GaSbAl2N2As2 (space group P3m1) (2 + 2 superlattice) was studied in MACE-MPA-0 (machine-learned potential), where its cell volume per atom equals 18.7 Å³ per atom.

Within PBEsol, HfN₂Zr (space group C2/m, No. 12) is found to have a cell volume per atom of 11.6 Å³ per atom.

Within PET-MAD-S 1.6 (machine-learned potential), MoWO6 (space group P21/m) (2 + 2 superlattice) is found to have a cell volume per atom of 14.1 Å³ per atom.

AlO₃Y (space group R3̄c, No. 167) was studied in PBEsol, where its density equals 5.417 g/cc, its ⟨dNN⟩ equals 1.956 angstrom, its lattice parameter a equals 5.257 angstrom, its lattice constant c equals 12.60 angstrom and its average distance between Y and its 12 nearest neighbours equals 2.625 angstrom. Experiment gives AlO3Y (orthorhombic perovskite, Pnma) a density of 5.35 g/cm³.

Mg₃O₂S (space group P3̄m1, No. 164) was studied in SCAN (remark: doubtful), where its harmonic average of the effective mass of holes over crystal directions equals 0.517 m0.

Within SevenNet-0 (machine-learned potential), AsIn₄PSb₂ (space group Pm, No. 6) ((1,1) superlattice) is found to have a θD from the mean sound velocity of 158.7 K.

A two-dimensional crystal of S₂Ta was studied in PET-OMat-S (machine-learned potential) (remark: doubtful: it includes the strain energy of another functional's geometry), where its ΔEf equals -1.06 eV per atom.

Within MS2, IrPd (space group P3̄m1, No. 164) ((2,2) superlattice) is found to have a theoretical Eg of 0.00 eV.